Calculated properties

Task: estimate the SCAN result for ordered In0.5Al0.5P (Pmn21).
Answer: conduction-band effective mass 0.33 mₑ

Task: estimate the PBE0 result for In3P2As (Pmm2) ((001) in-plane biaxial strain of -2%).
Answer: calculated band gap Eg 1.7 eV

Task: estimate the DFT-LDA result for YAgSTe (Pmm2) (+2% biaxial strain in the (001) plane, other dimensions held) (remark: doubtful: the gap is so narrow that the bands may be crossed or inverted).
Answer: calculated band gap Eg 0.1 eV

Q: What does DFT (PBEsol) give for a two-dimensional (2D) nanosheet of SnSiS2Se2 (remark: doubtful: the gap is so narrow that the bands may be crossed or inverted)?
A: The calculated direct band gap is 0.615 eV.